Computed values

1. amorphous InGaZnO4 (cooled at 270 K/ps), O atom (bonded to 3 In and 1 Zn; 2.63 Å from the defect) at an O vacancy holding one H (charge -1; as H on metal; the missing O was bonded to 1 In, 1 Ga and 1 Zn; nearest metals Zn at 1.6 Å, In at 2.0 Å, Ga at 2.5 Å, Zn at 3.1 Å and Zn at 3.5 Å): LAK on r²SCAN geometries (remark: such values missed their lab check; a learned potential made the glass; it may ionize in a larger cell; metals trap two of the electrons, and in HSE06 such forms are almost never as stable as charge +1; includes a lasting rearrangement of the glass) quadrupole coupling C_Q of ¹⁷O 2.15 MHz